## gaseous Hf(NHMe)(NMe2)3
PBE0-D3(BJ) results
shortest Hf-N distance (centre to ligand): 2.031 Å
longest Hf-N distance (centre to ligand): 2.042 Å
intrinsic atomic orbital charge on the central Hf: 1.38 e
Bader charge on the central Hf: 2.45 e

## gaseous Hf(NEt2)3⁺, singlet, rearranged, cation of: tris(diethylamido)hafnium
ωB97X-D3(BJ) results
shortest Hf-N distance: 1.996 Å

## gaseous Hf(NH2)(NMe2)2, name: amidobis(dimethylamido)hafnium
ωB97X-D3(BJ) results
shortest Hf-N distance (center to ligand): 2.034 Å
longest Hf-N distance (center to ligand): 2.053 Å
smallest N-Hf-N angle: 119 degrees
largest N-Hf-N angle: 122 degrees